diffusion of the Ni vacancy along the Σ7 (321)[-111] symmetric tilt grain boundary in CsCl-type NiAl by r2SCAN (remark: not checked against measurements) => segregation energy relative to the same defect in bulk NiAl (negative = favourable) -0.09 eV